Computed values

formula; symmetry; functional; result
Sc2Ru4Al3; P-3m1; DFT-r2SCAN; "mean Bader basin volume (Sc) 9.5 Å³; mean Bader basin volume (Ru) 22.7 Å³; mean Bader basin volume (Al) 8.6 Å³"
Hf5Ir2In4; Pbam; DFT-r2SCAN; "mean Bader basin volume (Hf) 15.9 Å³; mean Bader basin volume (Ir) 24.6 Å³; mean Bader basin volume (In) 23.5 Å³"